Simulation summary

crystal, space group, case, functional, result
BaP, P6̄m2, with the lattice vectors of CaP, LAK, N(E) within ~0.2 eV of E_F 0.186 states/eV per atom; mean Fermi velocity ⟨v_F⟩ 2.226 10⁵ m/s
ZrCo₂Ge₂, I4/mmm, (110) plane strained biaxially by -0.8%, DFT (PBEsol), lowest Γ-point phonon frequency excluding acoustic modes (imaginary reported as negative) 148.1 cm^-1